Calculated properties

Calculations on an inhibitor layer of methanesulfonic acid (bound by MeSO3H → CH3SO3* + ½ H2) on bare W(110) (1.48 nm² cell) with rev-vdW-DF2//r2SCAN+rVV10 (remark: r2SCAN+rVV10 missed its lab check on layers' densities and losses) yield a reaction energy per additional molecule on increasing the coverage from 0 to 0.7 nm⁻² of -2.42 eV, a reaction energy per additional molecule on increasing the coverage from 0.7 to 1.3 nm⁻² of -2.42 eV, a reaction energy per additional molecule on increasing the coverage from 1.3 to 2 nm⁻² of -2.31 eV, a reaction energy per additional molecule on increasing the coverage from 2 to 2.7 nm⁻² of -2.39 eV, a reaction energy per additional molecule on increasing the coverage from 2.7 to 3.4 nm⁻² of -2.55 eV and a reaction energy per additional molecule on increasing the coverage from 3.4 to 4 nm⁻² of -2.48 eV.
With optB88-vdW on rev-vdW-DF2 geometries, we obtain for an ordered monolayer of the carboxylic acid C7H6O2 (R-COOH → RCOO* + ½ H2, R = phenyl) on pristine Co(0001) (remark: not checked against measurements; a small difference, which magnifies errors) a differential reaction energy per molecule from 3.17 to 3.81 molecules/nm² (negative = favorable) of -2.1 eV and a differential reaction energy per molecule from 3.81 to 4.76 molecules/nm² (negative = favorable) of -2.2 eV.
Calculations on an inhibitor layer of pyrrole (bound by pyrrole + OH* → C4H4N* + H2O) on a-Al2O3 slab with 7.2 surface OH per nm² (simulation cell cross-section 1.11 nm²) with ωB97M-V//r2SCAN+rVV10 (remark: r2SCAN+rVV10 missed its lab check on layers' densities and losses; one patch of a glass that a learned potential made; sensitive to the site; the slab has a lower form; this layer may not form) yield a reaction energy per additional molecule on increasing the coverage from 0 to 0.9 nm⁻² of -0.01 eV, a reaction energy per additional molecule on increasing the coverage from 0.9 to 1.8 nm⁻² of 0.11 eV, a reaction energy per additional molecule on increasing the coverage from 1.8 to 2.7 nm⁻² of 0.21 eV and a reaction energy per additional molecule on increasing the coverage from 2.7 to 3.6 nm⁻² of 0.86 eV.
Calculations on an ordered monolayer of the sulfonic acid C4H10O3S (R-SO3H → RSO3* + ½ H2, R = butyl) on pristine Mo(110) with r2SCAN+rVV10 on rev-vdW-DF2 geometries (remark: not checked against measurements; a small difference, which magnifies errors) yield a differential reaction energy per molecule from 3.58 to 4.09 molecules/nm² (negative = favorable) of -3.3 eV and a differential reaction energy per molecule from 4.09 to 4.77 molecules/nm² (negative = favorable) of -3.1 eV.
Calculations on an inhibitor layer of butanal (bound by butanal + H* → C4H9O*) on Si(100)-(2×1):H with one H per dimer atom (simulation cell cross-section 1.18 nm²) with optB88-vdW//r2SCAN+rVV10 (remark: r2SCAN+rVV10 missed its lab check on layers' densities and losses; this layer may not form) yield a reaction energy per additional molecule on increasing the coverage from 5.1 to 5.9 nm⁻² of -1.75 eV and a reaction energy per additional molecule on increasing the coverage from 5.9 to 6.8 nm⁻² of -1.44 eV.
With BEEF-vdW on rev-vdW-DF2 geometries, we obtain for an ordered monolayer of the carboxylic acid C13H26O2 (R-COOH → RCOO* + ½ H2, R = dodecyl) on bare Cu(111) (remark: not checked against measurements; a small difference, which magnifies errors) a differential reaction energy per molecule from 3.64 to 4.55 molecules/nm² (negative = favorable) of -1.2 eV and a differential reaction energy per molecule from 4.55 to 5.21 molecules/nm² (negative = favorable) of -0.3 eV.
With BEEF-vdW on rev-vdW-DF2 geometries, we obtain for an ordered monolayer of the carboxylic acid C3H6O2 (R-COOH → RCOO* + H*, R = ethyl, H* on a surface anion) on bare monoclinic HfO2(001) (remark: not checked against measurements; a small difference, which magnifies errors; at one density or more, includes a rearrangement of the surface) a differential reaction energy per molecule from 2.53 to 3.79 molecules/nm² (negative = favorable) of -0.9 eV.
Calculations on an inhibitor layer of hexafluoroacetylacetone (enol) (bound by Hhfac + OH* → C5HO2F6* + H2O) on methyl-terminated amorphous SiO2 with residual OH (2.8 Si-CH3 and 1.4 OH per nm²), a model of SiOCH (simulation cell cross-section 1.45 nm²) with HSE06-D3(BJ)//r2SCAN+rVV10 (remark: r2SCAN+rVV10 missed its lab check on layers' densities and losses; another form might fill its gaps; one patch of a glass that a learned potential made; the slab may have a lower form; this layer may not form) yield a reaction energy per additional molecule on increasing the coverage from 0 to 0.7 nm⁻² of 0.13 eV and a reaction energy per additional molecule on increasing the coverage from 0.7 to 1.4 nm⁻² of 1.06 eV.
With BEEF-vdW on rev-vdW-DF2 geometries, we obtain for an ordered monolayer of the carboxylic acid C19H38O2 (R-COOH → RCOO* + H*, R = octadecyl, H* on a surface anion) on clean monoclinic WO3(001) (remark: not checked against measurements; a small difference, which magnifies errors; at one density or more, protons moved, so the layer isn't quite the equation's product) a differential reaction energy per molecule from 1.84 to 3.69 molecules/nm² (negative = favorable) of -2.2 eV.
With RPBE//r2SCAN+rVV10, we obtain for an inhibitor layer of diethyl disulfide (bound by Et2S2 → 2 C2H5S*) on bare Ru(0001) (1.57 nm² cell) (remark: r2SCAN+rVV10 missed its lab check on layers' densities and losses) a reaction energy per additional molecule on increasing the coverage from 0 to 0.6 nm⁻² of -3.38 eV, a reaction energy per additional molecule on increasing the coverage from 0.6 to 1.3 nm⁻² of -2.93 eV, a reaction energy per additional molecule on increasing the coverage from 1.3 to 1.9 nm⁻² of -2.52 eV, a reaction energy per additional molecule on increasing the coverage from 1.9 to 2.5 nm⁻² of -1.13 eV and a reaction energy per additional molecule on increasing the coverage from 2.5 to 3.2 nm⁻² of 0.85 eV.
Calculations on an inhibitor layer of butanal (bound by butanal + H* → C4H9O*) on β-phase Si3N4(0001) covered by 6.0 OH and 6.0 NH per nm² (simulation cell cross-section 1.50 nm²) with r2SCAN+rVV10 (remark: this method missed its lab check on layers' densities and losses; the slab has a lower form; this layer may not form) yield a reaction energy per additional molecule on increasing the coverage from 0 to 0.7 nm⁻² of -0.89 eV, a reaction energy per additional molecule on increasing the coverage from 0.7 to 1.3 nm⁻² of -0.91 eV, a reaction energy per additional molecule on increasing the coverage from 1.3 to 2 nm⁻² of -0.93 eV, a reaction energy per additional molecule on increasing the coverage from 2 to 2.7 nm⁻² of -0.73 eV, a reaction energy per additional molecule on increasing the coverage from 2.7 to 3.3 nm⁻² of -0.61 eV and a reaction energy per additional molecule on increasing the coverage from 3.3 to 4 nm⁻² of -0.57 eV.
With r2SCAN+rVV10 on rev-vdW-DF2 geometries, we obtain for an ordered monolayer of the alcohol C12H26O (R-OH → RO* + H*, R = dodecyl, H* on a surface anion) on adsorbate-free anatase TiO2(101) (remark: not checked against measurements; a small difference, which magnifies errors; at one density or more, protons moved, so the layer isn't quite the equation's product) a differential reaction energy per molecule from 2.58 to 3.45 molecules/nm² (negative = favorable) of -1.9 eV and a differential reaction energy per molecule from 3.45 to 5.17 molecules/nm² (negative = favorable) of -2.1 eV.
Calculations on an inhibitor layer of benzotriazole (bound by benzotriazole → C6H4N3* + ½ H2) on pristine (100) surface of TiN (simulation cell cross-section 1.78 nm²) with optB88-vdW//r2SCAN+rVV10 (remark: r2SCAN+rVV10 missed its lab check on layers' densities and losses; its electronic state is in doubt) yield a reaction energy per additional molecule on increasing the coverage from 0 to 0.6 nm⁻² of -2.05 eV, a reaction energy per additional molecule on increasing the coverage from 0.6 to 1.1 nm⁻² of -2.22 eV, a reaction energy per additional molecule on increasing the coverage from 1.1 to 1.7 nm⁻² of -2.18 eV, a reaction energy per additional molecule on increasing the coverage from 1.7 to 2.2 nm⁻² of -2.24 eV, a reaction energy per additional molecule on increasing the coverage from 2.2 to 2.8 nm⁻² of -2.35 eV and a reaction energy per additional molecule on increasing the coverage from 2.8 to 3.4 nm⁻² of -2.21 eV.
Calculations on an ordered monolayer of the carboxylic acid C5H10O2 (R-COOH → RCOO* + ½ H2, R = butyl) on pristine Au(111) with optB88-vdW on rev-vdW-DF2 geometries (remark: not checked against measurements; without the herringbone reconstruction; a small difference, which magnifies errors) yield a differential reaction energy per molecule from 3.92 to 4.58 molecules/nm² (negative = favorable) of -0.1 eV and a differential reaction energy per molecule from 4.58 to 5.49 molecules/nm² (negative = favorable) of -0.5 eV.
With HSE06-D3(BJ)//r2SCAN+rVV10, we obtain for an inhibitor layer of butanal (bound by butanal + H* → C4H9O*) on hydroxylated monoclinic ZrO2(-111) with 4.5 bridging OH nm⁻² (simulation cell cross-section 1.33 nm²) (remark: r2SCAN+rVV10 missed its lab check on layers' densities and losses) a reaction energy per additional molecule on increasing the coverage from 0 to 0.8 nm⁻² of -1.58 eV, a reaction energy per additional molecule on increasing the coverage from 0.8 to 1.5 nm⁻² of -1.63 eV, a reaction energy per additional molecule on increasing the coverage from 1.5 to 2.3 nm⁻² of -1.61 eV, a reaction energy per additional molecule on increasing the coverage from 2.3 to 3 nm⁻² of -1.47 eV and a reaction energy per additional molecule on increasing the coverage from 3 to 3.8 nm⁻² of -0.68 eV.
With optB88-vdW//r2SCAN+rVV10, we obtain for an inhibitor layer of butylphosphonic acid (bound by BuPO3H2 → PC4H10O3* + H*) on bare C54-TiSi2(001) (1.57 nm² cell) (remark: r2SCAN+rVV10 missed its lab check on layers' densities and losses; sensitive to the site; the slab has a lower form) a reaction energy per additional molecule on increasing the coverage from 3.8 to 4.5 nm⁻² of -1.34 eV.